Computed values

## zinc-blende ZnS, Ag-on-Zn substitution, best-case growth conditions for incorporation, μ_Ag = -0.17 eV and μ_Zn = -1.93 eV with the elemental standard states as zero
r²SCAN with HSE06 band edges + a polaron self-interaction correction results
remark: not checked against measurements
formation energy in the 0 charge state with the Fermi level at the valence band maximum: 0.94 eV

## ordered Hf0.5Zr0.5O2 in Cmmm, Se-on-O substitution, 4j site, 2 Hf + 1 Zr neighbors, d_avg = 2.10 Å, Δμ = 0 for all elements
HSE06 results
remark: an unsure finite-size correction; not checked against measurements
formation energy in the +6 charge state with the Fermi level at the valence band maximum: -5.89 eV

## ordered Ga0.875Al0.125As in F-43m, P-on-Ga substitution, ordered alloy structure, 4a position with 4 bonds to As averaging 2.46 Å in the host, growth conditions minimizing the defect formation energy, μ − μ(element) = -0.24 eV for P and -0.9 eV for Ga
r²SCAN with HSE06 band edges results
remark: not checked against measurements
formation energy in the +2 charge state with the Fermi level at the valence band maximum: 0.70 eV
formation energy in the +1 charge state with the Fermi level at the valence band maximum: 1.30 eV
formation energy in the 0 charge state with the Fermi level at the valence band maximum: 2.27 eV
defect formation energy E^f for a mid-gap Fermi level: 2.04 eV

## monoclinic gallium sesquioxide, Cl in an interstitial position, growth conditions chosen to minimise the dopant's formation energy, Cl chemical potential -1.2 eV referenced to the element
r²SCAN with HSE06 band edges results
remark: a lower state may be missing; an unsure finite-size correction; not checked against measurements
formation energy in the +3 charge state with the Fermi level at the valence band maximum: 2.05 eV

## ZrSiO4 in I41/amd, Ca on Zr's site, in the growth that favours it most, with chemical potentials relative to the elements of -5.95 eV for Ca and -9.04 eV for Zr
r²SCAN with HSE06 band edges + a polaron self-interaction correction results
remark: not checked against measurements
formation energy in the -1 charge state with the Fermi level at the valence band maximum: 5.59 eV

## gallium(III) antimonide, Re-on-Ga substitution, best-case growth conditions for incorporation, μ_Re = 0 eV and μ_Ga = -0.42 eV with the elemental standard states as zero
r²SCAN+rVV10 with HSE06 band edges results
remark: an unsure finite-size correction; not checked against measurements
formation energy in the +2 charge state with the Fermi level at the valence band maximum: 3.36 eV
formation energy in the +1 charge state with the Fermi level at the valence band maximum: 3.04 eV
formation energy in the 0 charge state with the Fermi level at the valence band maximum: 3.02 eV
formation energy in the -1 charge state with the Fermi level at the valence band maximum: 3.86 eV
defect formation energy E^f for a mid-gap Fermi level: 3.02 eV

## B4C in Cm, interstitial Pt, in the growth that favours it most, with chemical potentials relative to the elements of -0.35 eV for Pt
r²SCAN with HSE06 band edges results
remark: a lower state may be missing; not checked against measurements
formation energy in the +1 charge state with the Fermi level at the valence band maximum: 6.10 eV
formation energy in the 0 charge state with the Fermi level at the valence band maximum: 7.14 eV
formation energy in the -1 charge state with the Fermi level at the valence band maximum: 10.43 eV
formation energy in the -2 charge state with the Fermi level at the valence band maximum: 13.39 eV
formation energy in the -3 charge state with the Fermi level at the valence band maximum: 17.77 eV
defect formation energy E^f for a mid-gap Fermi level: 7.14 eV

## ordered PbZr0.5Ti0.5O3 in R3m, Au-on-Zr substitution, best-case growth conditions for incorporation, μ_Au = 0 eV and μ_Zr = -9.04 eV with the elemental standard states as zero
r²SCAN with HSE06 band edges results
remark: not checked against measurements
formation energy in the +1 charge state with the Fermi level at the valence band maximum: 1.63 eV
formation energy in the 0 charge state with the Fermi level at the valence band maximum: 3.01 eV
formation energy in the -1 charge state with the Fermi level at the valence band maximum: 4.21 eV
formation energy in the -3 charge state with the Fermi level at the valence band maximum: 6.72 eV
defect formation energy E^f for a mid-gap Fermi level: 0.90 eV

## ordered In0.25Al0.75P in P-43m, Ag-on-In substitution, ordered alloy, at the chemical-potential limit that minimizes the defect formation energy, μ_Ag = 0 eV and μ_In = -0.68 eV referenced to the elements
r²SCAN with HSE06 band edges + a polaron self-interaction correction results
remark: not checked against measurements
formation energy in the -1 charge state with the Fermi level at the valence band maximum: 2.93 eV
defect formation energy E^f for a mid-gap Fermi level: 1.73 eV

## monoclinic diarsenic tritelluride, Gd-on-As substitution, 4i Wyckoff site, 3 Te neighbours, mean distance 2.67 Å, most favourable growth conditions, Δμ_Gd = -4.43 eV and Δμ_As = 0 eV relative to the elemental phases
r²SCAN+rVV10 with HSE06 band edges results
remark: a lower state may be missing; the defect may not keep this charge in a larger cell; the guest's 4f shell is frozen; not checked against measurements
formation energy in the -1 charge state with the Fermi level at the valence band maximum: 1.85 eV

## galena (PbS) in Fm-3m, Te on S's site, in the growth that favours it most, with chemical potentials relative to the elements of 0 eV for Te and -0.36 eV for S
r²SCAN+rVV10 with HSE06 band edges results
remark: not checked against measurements
formation energy in the 0 charge state with the Fermi level at the valence band maximum: 0.39 eV
defect formation energy E^f for a mid-gap Fermi level: 0.39 eV

## rutile magnesium difluoride in P4_2/mnm, Ru in an interstitial position, growth conditions chosen to minimise the dopant's formation energy, Ru chemical potential 0 eV referenced to the element
r²SCAN with HSE06 band edges results
remark: a lower state may be missing; not checked against measurements
formation energy in the +1 charge state with the Fermi level at the valence band maximum: 1.96 eV
formation energy in the 0 charge state with the Fermi level at the valence band maximum: 8.70 eV
formation energy in the -1 charge state with the Fermi level at the valence band maximum: 16.98 eV
formation energy in the -2 charge state with the Fermi level at the valence band maximum: 25.82 eV

## alpha-quartz silicon(IV) oxide in P3_221, Sc-on-Si substitution, best-case growth conditions for incorporation, μ_Sc = -8.22 eV and μ_Si = -6.86 eV with the elemental standard states as zero
r²SCAN with HSE06 band edges results
remark: not converged with the cell's size; an unsure finite-size correction; not checked against measurements
formation energy in the +3 charge state with the Fermi level at the valence band maximum: 2.38 eV

## MgZn3Se4 in P-43m, Re on Zn's site, an ordered alloy, with chemical potentials relative to the elements of 0 eV for Re and 0 eV for Zn
r²SCAN with HSE06 band edges results
remark: an unsure finite-size correction; not checked against measurements
formation energy in the +3 charge state with the Fermi level at the valence band maximum: 2.12 eV

## ordered Mg0.5Zn0.5Se in P-4m2, Ti in an interstitial position, ordered phase of the alloy, optimal growth conditions for incorporation, Ti chemical potential -1.02 eV relative to its elemental reference
r²SCAN+rVV10 with HSE06 band edges results
remark: a lower state may be missing; an unsure finite-size correction; not checked against measurements
formation energy in the +4 charge state with the Fermi level at the valence band maximum: -1.63 eV
formation energy in the +3 charge state with the Fermi level at the valence band maximum: -1.38 eV

## InAl3As4 in P-43m, B on Al's site, an ordered alloy, in the growth that favours it most, with chemical potentials relative to the elements of -0.24 eV for B and -1.25 eV for Al
r²SCAN with HSE06 band edges results
remark: not checked against measurements
formation energy in the 0 charge state with the Fermi level at the valence band maximum: 1.38 eV
defect formation energy E^f for a mid-gap Fermi level: 1.38 eV

## ordered AlSb0.125As0.875 in F-43m, Cl-on-As substitution, ordered alloy, site 24g, 4 × Al at ⟨d⟩ = 2.47 Å, defect-favouring growth conditions, Δμ(Cl) = -2.37 eV and Δμ(As) = -1.25 eV vs. the elements
r²SCAN with HSE06 band edges results
remark: not checked against measurements
formation energy in the +2 charge state with the Fermi level at the valence band maximum: 0.28 eV
formation energy in the +1 charge state with the Fermi level at the valence band maximum: 1.62 eV
formation energy in the 0 charge state with the Fermi level at the valence band maximum: 2.17 eV
formation energy in the -2 charge state with the Fermi level at the valence band maximum: 6.34 eV
defect formation energy E^f for a mid-gap Fermi level: 1.94 eV

## Aurivillius-phase SrBi2Ta2O9 in Cmc21, Ir on Ta's site, in the growth that favours it most, with chemical potentials relative to the elements of -0.71 eV for Ir and -8.93 eV for Ta
r²SCAN with HSE06 band edges results
remark: not checked against measurements
formation energy in the -2 charge state with the Fermi level at the valence band maximum: 4.98 eV
defect formation energy E^f for a mid-gap Fermi level: 0.46 eV

## cubic strontium titanium trioxide, Pd in an interstitial position, growth conditions chosen to minimise the dopant's formation energy, Pd chemical potential 0 eV referenced to the element
r²SCAN with HSE06 band edges results
remark: a lower state may be missing; not checked against measurements
formation energy in the +2 charge state with the Fermi level at the valence band maximum: -0.37 eV
formation energy in the 0 charge state with the Fermi level at the valence band maximum: 5.38 eV
defect formation energy E^f for a mid-gap Fermi level: 2.96 eV

## cubic scandium sesquioxide in Ia-3, Ag-on-Sc substitution, site 8a, first shell 6 × O at 2.12 Å on average, μ_i = μ_i(elemental)
HSE06 results
remark: a hybrid suits this metal reservoir poorly; not checked against measurements
formation energy in the -2 charge state with the Fermi level at the valence band maximum: 15.40 eV

## dizinc stannate in P4_122, Ba-on-Zn substitution, substituting at Wyckoff site 4c with 4 O around it at a mean 1.99 Å, best-case growth environment for doping, Ba at -5.59 eV and Zn at -2.18 eV versus their elemental reservoirs
r²SCAN with HSE06 band edges + a polaron self-interaction correction results
remark: not converged with the cell's size; not checked against measurements
formation energy in the +1 charge state with the Fermi level at the valence band maximum: 1.42 eV

## ceria (CeO2) in Fm-3m, Ni on Ce's site, in the growth that favours it most, with chemical potentials relative to the elements of -1.31 eV for Ni and -8.97 eV for Ce
r²SCAN with HSE06 band edges results
remark: not checked against measurements
formation energy in the -2 charge state with the Fermi level at the valence band maximum: 6.87 eV
defect formation energy E^f for a mid-gap Fermi level: 3.12 eV

## 2H-molybdenum(IV) telluride in P6_3/mmc, Gd-on-Mo substitution, best-case growth conditions for incorporation, μ_Gd = -3.91 eV and μ_Mo = -0.55 eV with the elemental standard states as zero
r²SCAN+rVV10 with HSE06 band edges results
remark: the guest's 4f shell is frozen; not checked against measurements
formation energy in the 0 charge state with the Fermi level at the valence band maximum: 2.69 eV
formation energy in the -1 charge state with the Fermi level at the valence band maximum: 3.16 eV
formation energy in the -2 charge state with the Fermi level at the valence band maximum: 3.94 eV
formation energy in the -3 charge state with the Fermi level at the valence band maximum: 5.00 eV
defect formation energy E^f for a mid-gap Fermi level: 2.56 eV

## Bi3SbTe6 in R-3m, O-on-Te substitution, ordered-alloy host, Wyckoff position 6c, coordinated by 3 Bi atoms (mean bond length 3.07 Å), growth limit most favourable to the defect, Δμ(O) = -2.2 eV, Δμ(Te) = 0 eV vs. the elemental phases
r²SCAN+rVV10 with HSE06 band edges results
remark: a lower state may be missing; the defect may not keep this charge in a larger cell; not checked against measurements
formation energy in the -2 charge state with the Fermi level at the valence band maximum: 3.37 eV